Computed values

cubic Th₇Pb (Fm-3m); DFT (r2SCAN); states at Fermi level with spin-orbit coupling 1.38 per eV per atom
orthorhombic Ca₂Pt₄Ge₃ (Cmce); DFT (r2SCAN); states at Fermi level with spin-orbit coupling 0.43 per eV per atom
tetragonal Hf₂MnCu (P4/mmm); DFT (r2SCAN); states at Fermi level with spin-orbit coupling 0.66 per eV per atom; cohesive energy with spin-orbit coupling 4.89 eV/atom
tetragonal BiMn(AsO₄)₂ (I-4m2); r2SCAN+U; states at Fermi level with spin-orbit coupling 0.32 per eV per atom
orthorhombic WMo₂ (Cmcm); DFT (r2SCAN); states at Fermi level with spin-orbit coupling 0.47 per eV per atom
Au5Zn6 (Immm); DFT (r2SCAN); states at Fermi level with spin-orbit coupling 0.27 per eV per atom
orthorhombic FePt₁₄Ga (Amm2); DFT (r2SCAN); states at Fermi level with spin-orbit coupling 0.90 per eV per atom
monoclinic Ni₂Sn₂Sb (P2₁/m); DFT (r2SCAN); states at Fermi level with spin-orbit coupling 0.40 per eV per atom
Sr2MgAu4Ge3 (P-4m2); DFT (r2SCAN); states at Fermi level with spin-orbit coupling 0.42 per eV per atom
CaMg2Au4In (R-3m); DFT (r2SCAN); states at Fermi level with spin-orbit coupling 0.33 per eV per atom
Y6Ge2BiTe3 (C2/m); r2SCAN+rVV10; states at Fermi level with spin-orbit coupling 0.21 per eV per atom
tetragonal Hf₂TiRu₃ (P4/mmm); DFT (r2SCAN); states at Fermi level with spin-orbit coupling 0.20 per eV per atom; cohesive energy with spin-orbit coupling 6.67 eV/atom
monoclinic TiTaNi₃ (C2/m); DFT (r2SCAN); states at Fermi level with spin-orbit coupling 0.55 per eV per atom; cohesive energy with spin-orbit coupling 5.49 eV/atom
Rb3La2PaSe6 (C2/m); r2SCAN+rVV10; states at Fermi level with spin-orbit coupling 0.48 per eV per atom
monoclinic YSc₂In₃Te₆ (C2/m); r2SCAN+rVV10; states at Fermi level with spin-orbit coupling 0.10 per eV per atom
tetragonal MgHfPd (P4/nmm); DFT (r2SCAN); states at Fermi level with spin-orbit coupling 0.52 per eV per atom